K$_{4}$CuCl$_{5}$ (space group P2$_{1}$/m, monoclinic) by r2SCAN meta-GGA => cell volume per atom 29.6 Å³ per atom
NaPd$_{3}$P$_{6}$ (space group C2/c, monoclinic) by a learned potential, on slabs that it relaxed and DFT didn't => average surface energy of the equilibrium crystal shape from slabs relaxed with a machine-learned potential rather than DFT 1.14 J/m2, area fraction of the dominant facet family in the Wulff shape (MLIP-relaxed slabs, no DFT relaxation) 46 %, flatness of the equilibrium crystal shape from slabs relaxed with a machine-learning potential rather than DFT 1.89, equilibrium crystal shape (ECS) elongation from MLFF-relaxed slabs without DFT relaxation 1.03, Wulff shape sphericity (MLIP-relaxed slabs, no DFT relaxation) 0.85
TaS$_{2}$Cl$_{2}$ (space group C2/m, monoclinic) by r2SCAN+D4 => theoretical density 4.79 g/cm^3, energy relative to the most stable decomposition products 28 meV per atom
Th$_{3}$MnSi$_{5}$ (space group P-62c, hexagonal) by r2SCAN meta-GGA => bulk modulus K 112 GPa
Ag$_{2}$CuTaS$_{4}$ (space group P-42m, tetragonal) by r2SCAN meta-GGA => bulk modulus K 29 GPa
NaZr$_{8}$TaC$_{8}$Sb$_{2}$ (space group R-3m, rhombohedral) by r2SCAN meta-GGA => magnetic moment 0.00 μ_B/atom
YZrPd$_{2}$(1 1 0) (space group Amm2, orthorhombic) by r2SCAN meta-GGA => work function Φ 3.51 eV
Ba6BiAl(BO3)6 (space group R-3), (3-2-12) surface by r2SCAN+rVV10 => electron affinity (semilocal DFT) 0.63 eV, ionisation potential from a semi-local functional 4.77 eV